[RPBE//rev-vdW-DF2] cyclo[C(CHCH2)CHCHCHCHCH] surface species on ruthenium (10-15) (remark: the same calculation in rev-vdW-DF2 missed its lab check on binding energies): G_ads (harmonic), 10 Pa, 200 °C = -0.42 eV, G_ads (harmonic), 10 Pa, 300 °C = -0.11 eV, G_ads (harmonic), 10 Pa, 400 °C = 0.19 eV
[optB88-vdW//rev-vdW-DF2] SiCl3CH3 adsorption on Ru/Si-terminated CsCl-type RuSi(110) (remark: the same calculation in rev-vdW-DF2 missed its lab check on binding energies): G_ads (harmonic), 10 Pa, 200 °C = 0.68 eV, G_ads (harmonic), 10 Pa, 300 °C = 0.92 eV, G_ads (harmonic), 10 Pa, 400 °C = 1.16 eV
[optB88-vdW//rev-vdW-DF2] cyclo[C(CH3)(SiH3)CHCHCHCH]/PtSi(011), Si-terminated (axes b < a < c) (remark: the same calculation in rev-vdW-DF2 missed its lab check on binding energies): G_ads (harmonic), 10 Pa, 200 °C = -0.36 eV, G_ads (harmonic), 10 Pa, 300 °C = -0.06 eV, G_ads (harmonic), 10 Pa, 400 °C = 0.23 eV
[r2SCAN+rVV10//rev-vdW-DF2] Al(CH3)2F* on W(110) (remark: the same calculation in rev-vdW-DF2 missed its lab check on binding energies; a bond is so stretched that an adsorbate may be little more than its pieces; some starts fell apart, so it may be short-lived): G_ads (harmonic), 10 Pa, 200 °C = -0.99 eV, G_ads (harmonic), 10 Pa, 300 °C = -0.69 eV, G_ads (harmonic), 10 Pa, 400 °C = -0.40 eV
[rev-vdW-DF2] (CH3)2NNH2* on Rh(111) (remark: this method missed its lab check on binding energies): G_ads (harmonic), 10 Pa, 200 °C = -0.32 eV, G_ads (harmonic), 10 Pa, 300 °C = -0.05 eV, G_ads (harmonic), 10 Pa, 400 °C = 0.22 eV
[r2SCAN+rVV10//rev-vdW-DF2] CH3C(CH2)OH* on Mo(110) (remark: the same calculation in rev-vdW-DF2 missed its lab check on binding energies): G_ads (harmonic), 10 Pa, 200 °C = -0.80 eV, G_ads (harmonic), 10 Pa, 300 °C = -0.51 eV, G_ads (harmonic), 10 Pa, 400 °C = -0.23 eV
[optB88-vdW//rev-vdW-DF2] AlH(CH3)F adsorbed on the Al/Rh-terminated RhAl(110) surface (remark: the same calculation in rev-vdW-DF2 missed its lab check on binding energies): G_ads (harmonic), 10 Pa, 200 °C = -1.32 eV, G_ads (harmonic), 10 Pa, 300 °C = -1.06 eV, G_ads (harmonic), 10 Pa, 400 °C = -0.79 eV
[optB88-vdW//rev-vdW-DF2] Si2H6/t-MoSi2(112) (Si-terminated) (remark: the same calculation in rev-vdW-DF2 missed its lab check on binding energies): G_ads (harmonic), 10 Pa, 200 °C = 0.62 eV, G_ads (harmonic), 10 Pa, 300 °C = 0.84 eV, G_ads (harmonic), 10 Pa, 400 °C = 1.05 eV